{"formula": "Cd2STe", "sg": "P3m1", "case": "neutral Te vacancy (site 2 of 3), 36-atom cell", "xc": "HSE06", "average outward breathing displacement of the defect's nearest neighbours [angstrom]": -0.311, "largest displacement magnitude among host-lattice atoms [angstrom]": 0.728}
{"formula": "MgRh2Al", "sg": "Fm-3m, cubic", "case": "neutral Mg vacancy defect, 32-site supercell", "xc": "r2SCAN", "average outward breathing displacement of the defect's nearest neighbours [angstrom]": -0.068, "largest displacement magnitude among host-lattice atoms [angstrom]": 0.068}
{"formula": "Nb6C5N", "sg": "P-31m, trigonal", "case": "neutral antisite N on the C sublattice (site 3 of 3), 36-site supercell", "xc": "r2SCAN", "average outward breathing displacement of the defect's nearest neighbours [angstrom]": 0.010, "largest displacement magnitude among host-lattice atoms [angstrom]": 0.028}
{"formula": "Ba3MgAg2", "sg": "P4/mmm", "case": "neutral Ag vacancy, 24-atom cell", "xc": "r2SCAN", "average outward breathing displacement of the defect's nearest neighbours [angstrom]": 0.043, "largest displacement magnitude among host-lattice atoms [angstrom]": 0.052}
{"formula": "Zr2O", "sg": "P-3m1", "case": "neutral O vacancy, 27-atom cell", "xc": "r2SCAN", "average outward breathing displacement of the defect's nearest neighbours [angstrom]": 0.016, "largest displacement magnitude among host-lattice atoms [angstrom]": 0.018}
{"formula": "Al6NP4As", "sg": "Pm, monoclinic", "case": "neutral antisite N on the P sublattice (site 1 of 4), 24-site supercell", "xc": "r2SCAN", "average outward breathing displacement of the defect's nearest neighbours [angstrom]": -0.110, "largest displacement magnitude among host-lattice atoms [angstrom]": 0.465}
{"formula": "TaNb3C4", "sg": "Pm-3m", "case": "neutral C vacancy (next to 6 Nb), 32-atom cell", "xc": "r2SCAN", "average outward breathing displacement of the defect's nearest neighbours [angstrom]": 0.115, "largest displacement magnitude among host-lattice atoms [angstrom]": 0.115}
{"formula": "Ti2GeN", "sg": "R-3m, rhombohedral", "case": "neutral N vacancy defect, 28-site supercell", "xc": "r2SCAN", "average outward breathing displacement of the defect's nearest neighbours [angstrom]": 0.054, "largest displacement magnitude among host-lattice atoms [angstrom]": 0.061}
{"formula": "Nb2WTiC4", "sg": "R3m, rhombohedral", "case": "neutral antisite Ti on the W sublattice, 32-site supercell", "xc": "r2SCAN", "average outward breathing displacement of the defect's nearest neighbours [angstrom]": -0.005, "largest displacement magnitude among host-lattice atoms [angstrom]": 0.088}
{"formula": "Ti7Co3", "sg": "P6_3mc, hexagonal", "case": "neutral antisite Ti on the Co sublattice, 40-site supercell", "xc": "r2SCAN", "average outward breathing displacement of the defect's nearest neighbours [angstrom]": 0.213, "largest displacement magnitude among host-lattice atoms [angstrom]": 0.484}
{"formula": "Ba3RuFe2O9", "sg": "P-3m1", "case": "neutral O vacancy (next to 1 Fe and 1 Ru), 30-atom cell", "xc": "r2SCAN", "average outward breathing displacement of the defect's nearest neighbours [angstrom]": 0.168, "largest displacement magnitude among host-lattice atoms [angstrom]": 0.174}
{"formula": "IrPd3", "sg": "I4/mmm, tetragonal", "case": "neutral antisite Ir on the Pd sublattice (site 1 of 2), 32-site supercell", "xc": "r2SCAN", "average outward breathing displacement of the defect's nearest neighbours [angstrom]": -0.021, "largest displacement magnitude among host-lattice atoms [angstrom]": 0.069}
{"formula": "BaMg2MnSe4", "sg": "P2_1/m, monoclinic", "case": "neutral Mn vacancy defect, 32-site supercell", "xc": "PBEsol", "average outward breathing displacement of the defect's nearest neighbours [angstrom]": -0.029, "largest displacement magnitude among host-lattice atoms [angstrom]": 0.197}
{"formula": "Ga8PAs7", "sg": "Pmm2, orthorhombic", "case": "neutral antisite As on the Ga sublattice (site 5 of 5), 32-site supercell", "xc": "r2SCAN", "average outward breathing displacement of the defect's nearest neighbours [angstrom]": 0.134, "largest displacement magnitude among host-lattice atoms [angstrom]": 0.157}
{"formula": "Ag6InGa8", "sg": "R-3, rhombohedral", "case": "neutral Ag vacancy defect, 30-site supercell", "xc": "r2SCAN", "average outward breathing displacement of the defect's nearest neighbours [angstrom]": -0.066, "largest displacement magnitude among host-lattice atoms [angstrom]": 0.275}
{"formula": "AuInTe2", "sg": "Pbcn, orthorhombic", "case": "neutral In vacancy defect, 32-site supercell", "xc": "r2SCAN+D3(BJ)", "average outward breathing displacement of the defect's nearest neighbours [angstrom]": -0.325, "largest displacement magnitude among host-lattice atoms [angstrom]": 1.179}